{"compound": "bare (-111) surface of monoclinic HfO₂", "system": "F atom (bonded to S; one of 5 alike) of intact adsorbed SF6, adsorbate coverage of 0.76 per nm²", "method": "HSE06 ΔSCF on r2SCAN+rVV10 geometries", "remark": "not checked against measurements; less sure, as electrons probably drifted into a level that the hole pulls down", "ΔBE(F 1s) vs. F bonded to S in SF₆(g) [eV]": -0.31}
{"compound": "monoclinic HZO", "space_group": "#7", "system": "substitutional copper impurity at the hafnium site, net magnetization 3 μB (q = 0), 2 μB (q = -1)", "method": "HSE06", "remark": "the same atoms are lower as another defect; the spin is unsure; the host also self-traps holes; such barriers missed their lab check, and real ones can be far lower", "classical hole capture barrier at charge -1 from the configuration coordinate diagram [eV]": 0.00, "Marcus barrier for hole capture in charge state -1 [eV]": 0.00}
{"compound": "nitrogen incorporated in place of oxygen in the amorphous In₂O₃ network", "system": "in place of an O atom that was bonded to four In atoms at 2.15, 2.17, 2.20 and 2.33 Å", "method": "DD-PBE0", "remark": "a learned potential made the glass; not checked against measurements, and a related check on crystals missed; a single hole may be bound too weakly; one site in one model", "defect correlation energy U_eff [eV]": 0.12}
{"compound": "clean Cu(111)", "system": "reaction [C4H9S]* + MoO2Cl2 → Cl* + [C4H9S]MoO2Cl at a full inhibitor layer of butanethiol (bound by BuSH → C4H9S* + ½ H2; 6.1 per nm²), less one molecule per cell,, 1.48 nm² slab cell, gas phase at 10 Pa", "method": "transition-state theory on optB88-vdW//r2SCAN+rVV10", "remark": "not checked against measurements; with estimated vibrations", "−kB d ln k_des/d(1/T) of the gaseous product at 400 °C [eV]": 1.25, "decadic logarithm of the rate constant for release of the gaseous product from the surface in s⁻¹ at 400 °C": 8.9}
{"compound": "bare α-Al₂O₃ (0001) substrate", "system": "surface O atom (bonded to 3 Al, and to Ti of the adsorbate; 0.1 Å below the adsorbate-free surface's top heavy atom; O-Al 1.82 to 2.07 Å, O-adsorbate Ti 1.96 Å; one of 2 alike) beside intact adsorbed TiCl4, adsorbate coverage of 0.73 per nm²", "method": "PBEsol ΔSCF on r2SCAN+rVV10 geometries", "remark": "its lab check passed, but had no case like this; partly dissociated, with a bond stretched by over 18%", "oxygen 1s ionisation energy referred to the adsorbate-free surface's vacuum level after calibration against a single measured line [eV]": 536.46, "O 1s core-level shift with respect to the substrate line [eV]": 1.00}
{"compound": "aqueous cleavage of the Ti-N bond of Ti(NH2)3-NHTi(NH2)3 (a cluster model of a nitrogen-rich nitride of Ti) by HO2⁻ (keeping its O-O bond)", "system": "3 more waters included explicitly, 1 mol dm⁻³ etchant, proceeds directly with no adduct", "method": "ωB97M-V/SMD//B3LYP-D4", "remark": "this method missed its lab check; the metal has fewer neighbors than in many solids, so may react far more easily than its film; the metal may hold too few waters; ωB97M-V's barriers on metals are below measured ones; forms with a further bridge, which can be much lower, were left out", "ΔG‡(25 °C, largest rise from reactants or any earlier minimum) [kJ/mol]": 28.6, "log10 of the pseudo-first-order Eyring rate constant per bond in s⁻¹ at 25 °C and 1 mol/L etchant": 7.8}
{"compound": "amorphous InGaZnO4 of low density (4.75 g/cm³)", "system": "O atom (bonded to 1 In and 2 Ga at 1.79 to 2.08 Å), defect-free, quenched sample 7", "method": "r2SCAN", "remark": "such values missed their lab check; a learned potential made the glass", "C_Q(¹⁷O) [MHz]": 4.51, "electric field gradient asymmetry parameter": 0.28}
{"compound": "hexagonal pentatitanium trisilicide", "space_group": "#193", "system": "silicon atoms randomly occupying titanium lattice sites, concentration 10% on the titanium sublattice, 6.2 per 100 sites overall, frozen ions, orientationally averaged", "method": "r2SCAN + Kubo-Greenwood on PBEsol geometries", "remark": "not checked against measurements; the host has few or slow carriers, so it may be off severalfold", "residual resistivity ρ0 [micro-ohm cm]": 183, "specific residual resistivity of the defects ρ0/c [μΩ cm per % of sites]": 29}
{"compound": "single-atom Fe on a free-standing graphene monolayer with a 4-atom vacancy (central C + 3 first neighbours)", "method": "RPBE on r2SCAN+rVV10 geometries", "remark": "the same calculation in r2SCAN+rVV10 missed its lab check", "depth of the deepest binding site below the free-atom energy (positive if bound) [eV]": 2.83, "relative energy of the deepest site (zero: adatom on pristine sheet) [eV]": -2.85}
{"compound": "α-quartz silica", "system": "complex of a substitutional carbon impurity at the silicon site and a substitutional nitrogen impurity at the oxygen site, charge -1, C1 symmetry, local vibrational mode: the 3rd highest of 4, in a phonon gap", "method": "r2SCAN", "remark": "the structure may be metastable in r2SCAN", "kinetic energy fraction of the mode localized on a Si neighbor at 1.63 Å from the defect N": 0.03}
{"compound": "Σ43 (335)[1-10] symmetric tilt grain boundary in bcc Mo", "method": "LAK + Landauer transport", "remark": "the same calculation in r2SCAN missed its lab check", "areal resistance [fΩ m²]": 0.744, "average reflection probability R [%]": 46.2, "Landauer conductance per unit area [×10¹⁵ S/m²]": 0.6210}
{"compound": "gaseous HfCl(OH)", "system": "name: chloro(hydroxo)hafnium", "method": "B2GP-PLYP-D3(BJ)//ωB97X-D3(BJ)", "remark": "not checked against measurements; the spin-orbit correction may lower a closed shell slightly too much", "VIE [eV]": 7.54, "adiabatic ionisation energy [eV]": 7.05, "electron affinity (vertical) [eV]": 0.61, "adiabatic electron affinity EA_ad [eV]": 0.74}
{"compound": "the gas-phase dissociation Co(SiCl3)(CO)2⁻ → Co(SiCl3)(CO)⁻ + CO", "method": "ωB97M-V//ωB97X-D3(BJ)", "remark": "not checked against measurements", "ΔE of dissociation at 0 K [eV]": 1.27}
{"compound": "Al(CH₃CH(CH₂)CH₃)2Cl* → Al(CH₃CH(CH₂)CH₃)Cl* + CH₃CH(CH₂)CH₃* on the Al/Ni-terminated NiAl(110) surface", "method": "optB88-vdW//rev-vdW-DF2", "remark": "this method puts whole depositions too far uphill", "surface reaction energy ΔE, each adsorbate in its own cell [eV]": 0.21}
{"compound": "silicon", "system": "zirconium at a substitutional site, neutral charge state, relaxed off-site Zr, defect density 1e20 cm^-3", "method": "r2SCAN + T-matrix and Boltzmann transport", "remark": "this method missed its lab check", "kL (T = 200 K) [W/(m K)]": 88.1, "kL (T = 400 K) [W/(m K)]": 49.7, "kL (T = 600 K) [W/(m K)]": 36.2}
{"compound": "N vacancy in a stack of orthorhombic Hf0.5Zr0.5O2 between TiN(111) electrodes", "system": "3.5 Å deep in the electrode from interface 1, site with 6 Ti nearest neighbours, areal density 6.3×10¹³ cm⁻²", "method": "r2SCAN", "remark": "one site in one model; not checked against measurements", "formation energy at the metal gate Fermi level, chemical potential from N₂ molecules [eV]": 3.08}
{"compound": "Rh(CO)₃ + CO dissociation channel of the isolated Rh(CO)₄ molecule", "method": "ωB97M-V//ωB97X-D3(BJ)", "remark": "not checked against measurements", "BDE(0 K) [eV]": 0.82}
{"compound": "amorphous multicomponent oxide with In, Ga and Zn cations in a mole ratio of 4:2:3", "system": "O atom (neighbours Ga at 1.93 Å (which has 4 O), Zn at 1.94 Å (3 O), Zn at 2.00 Å (4 O), Zn at 2.16 Å (4 O); 2.61 Å from the defect) at an O vacancy (charge +2; the missing O was bonded to 2 In and 2 Zn; nearest metals Zn at 2.3 Å, In at 2.5 Å, Zn at 2.6 Å, In at 3.1 Å and In at 3.3 Å)", "method": "r2SCAN", "remark": "such values missed their lab check; a learned potential made the glass", "C_Q(¹⁷O) [MHz]": 1.98, "electric field gradient asymmetry parameter": 0.52}
{"compound": "gas-phase dissociative electron attachment e⁻ + SnH(OMe)2 → SnH(OMe) + OCH3⁻", "method": "r2SCAN-D4//ωB97X-D3(BJ)", "remark": "not checked against measurements", "thermochemical threshold at 0 K [eV]": 0.39}
{"compound": "O vacancy at the 180° domain wall on (010) in polar orthorhombic (Pca2₁) Hf₀.₅Zr₀.₅O₂", "system": "with the tetragonal pattern reversed and the polar layers in register, which is locally Pbca, cations ordered in planes that alternate along c, charge +2, defect at (0.25, 0.25, 0.25) of the non-polar parent's cell, 4-fold O site, one defect per 53 Å² of wall", "method": "PBEsol on r2SCAN+rVV10 geometries", "remark": "not checked against measurements; uncorrected for its images' field, which can attract the wall", "defect binding energy at the domain wall, where positive values favor binding [eV]": -0.001, "energy difference between the two domains (absolute value) [eV]": 0.065}
{"compound": "single Ag-for-Si substitution 3.0 Å under the mixed Co–Si termination of CoSi(100)", "method": "rev-vdW-DF2", "remark": "this method missed its lab check on pure metals", "seg. energy (ref. like site at depth 4.4 Å, negative favors this site) [eV]": -0.02}
{"compound": "gas-phase reaction Sn(NH2)4 → Sn(NH2)3 + NH2", "method": "a collision-limit estimate on CCSD(T)//PBE0-D3(BJ)", "remark": "not checked against measurements", "upper limit of log10 k∞ (k∞ in s⁻¹) at 200 °C": -15.4, "upper limit of log10 k∞ (k∞ in s⁻¹) at 300 °C": -9.5, "upper limit of log10 k∞ (k∞ in s⁻¹) at 400 °C": -5.3}
{"compound": "the reaction Ir(MeCp)(chd)* → Ir(cyclo[C(CH2)CHCHCHCH])(chd)* + H* on Ir(111)", "system": "chd: 1,3-cyclohexadiene", "method": "r2SCAN+rVV10//rev-vdW-DF2", "remark": "this method puts whole depositions too far uphill", "surface reaction energy ΔE, each adsorbate in its own cell [eV]": -3.10}
{"compound": "S substituting for Si at the Σ9 (221)[1-10] symmetric tilt grain boundary in fluorite CoSi2", "system": "one solute atom per 1.27 nm²", "method": "RPBE", "remark": "not checked against measurements", "ΔE_seg for the lowest-energy segregation site, bulk CoSi₂ substitutional reference (negative = attractive) [eV]": -0.75}